Computed values

Formula & Case & Functional & Remark & Result \\
\hline
amorphous gallium-zinc oxide (2:1 Ga:Zn) & 48 Ga atoms, defect-free, quenched sample 4 & HSE06 on r2SCAN geometries & such values missed their lab check; a learned potential made the glass & mean size of the quadrupole coupling C_Q of ⁷¹Ga (over all) 17.3 MHz; mean size of the quadrupole coupling C_Q of ⁷¹Ga (over the 39 bonded to 4 O) 18.2 MHz; mean size of the quadrupole coupling C_Q of ⁷¹Ga (over the 9 bonded to 5 O) 13.2 MHz \\
amorphous In-Ga-Zn oxide (In:Ga:Zn = 3:2:1) & 24 Ga atoms, defect-free, quenched sample 3 & DFT (r2SCAN) & such values missed their lab check; a learned potential made the glass & mean size of the quadrupole coupling C_Q of ⁷¹Ga (over all) 16.4 MHz; mean size of the quadrupole coupling C_Q of ⁷¹Ga (over the 14 bonded to 4 O) 17.0 MHz; mean size of the quadrupole coupling C_Q of ⁷¹Ga (over the 10 bonded to 5 O) 15.6 MHz \\